DFT results

Pt7IrGe2Si6 (No. 6), on the lattice of IrNi7Ge2Si6 by DFT-PBE => mean distance to the nearest neighbour 2.357 Å, mean distance from the Pt site to its 10 nearest neighbours 2.545 Å